{"compound": "B₂Ru₃Y", "space_group": "P6/mmm", "system": "r2SCAN structure", "method": "HSE06 + Boltzmann transport with a constant mean free path", "remark": "the same calculation in r2SCAN missed its lab check", "295 K Hall concentration (unsigned, from the mean Hall coefficient) [×10²² cm⁻³]": 4.72, "Hall mobility per nanometre of carrier mean free path (T = 295 K) [cm²/(V s)]": 1.26}
{"compound": "fifth transition state in the aqueous cleavage of the Ge-O bond of GeCl3-OGeH3 (a cluster model of GeO2) by H2O2 (keeping its O-O bond)", "system": "3 further explicit waters, etchant at 1 mol/L, associative path; at this point: H transfer", "method": "B3LYP-D4/C-PCM", "internuclear distance of the scissile Ge–O bond to the leaving group [angstrom]": 2.012, "magnitude of the imaginary vibrational frequency [cm-1]": 395}
{"compound": "the gas-phase dissociation Mo(CO)3(PF3) → Mo(CO)3 + PF3", "method": "PBE0-D3(BJ)//ωB97X-D3(BJ)", "remark": "not checked against measurements", "bond dissociation energy (BDE) at 0 K [eV]": 1.50}
{"compound": "amorphous InGaZnO_x (In/Ga/Zn molar ratio 1/1/2)", "system": "O atom (neighbours Ga at 1.86 Å (which has 4 O), Zn at 2.04 Å (4 O), In at 2.13 Å (4 O), In at 2.46 Å (6 O); 2.4 Å from the defect) at an O vacancy holding one H (charge +1; as H on metal; the missing O was bonded to 1 In, 1 Ga and 2 Zn; nearest metals Zn at 2.0 Å, Zn at 2.0 Å, In at 2.2 Å, Ga at 2.5 Å and Zn at 3.4 Å)", "method": "HSE06 on r2SCAN geometries", "remark": "such values missed their lab check; a learned potential made the glass", "¹⁷O quadrupole coupling C_Q (eQV_zz/h) [MHz]": 4.16, "quadrupolar asymmetry parameter η_Q": 0.18}
{"compound": "gaseous OsH(O)3(OH)", "method": "ωB97X-D3(BJ)", "remark": "a species has a lower, rearranged form", "total dipole moment [D]": 0.72}
{"compound": "reaction 5 Ta((CH3)3CN)(N(CH3)2)3(g) + 29/2 Si2Cl6(g) → Ta5Si3(s) + 5 CH3C(CH2)CH3(g) + 10 CH3NCH2(g) + 26 SiCl2(g) + 10 HCN(g) + 35 HCl(g)", "method": "ωB97M(2) with measured sublimation enthalpies and rev-vdW-DF2's formation energy of the solid", "remark": "the same calculation in ωB97M-V missed its lab check", "enthalpy of reaction at 298 K [eV]": 96.67}
{"compound": "gas-phase reaction NiI2 + H2 → NiHI + HI", "method": "transition-state theory on r2SCAN-D4//PBE0-D3(BJ)", "remark": "not checked against measurements; the saddle lies below the separated products; oxidative addition wasn't searched", "log10 of the pseudo-first-order rate coefficient (s⁻¹) at 200 °C under 100 Pa of the co-reactant": -9.7, "log10 of the pseudo-first-order rate coefficient (s⁻¹) at 300 °C under 100 Pa of the co-reactant": -6.4, "log10 of the pseudo-first-order rate coefficient (s⁻¹) at 400 °C under 100 Pa of the co-reactant": -4.1}
{"compound": "lone Ti atom on substrate-free pristine single-layer graphene", "method": "rev-vdW-DF2 on r2SCAN+rVV10 geometries", "remark": "not checked against measurements; assumes that the spin changes freely", "through-sheet diffusion barrier from where the atom lands [eV]": 6.29}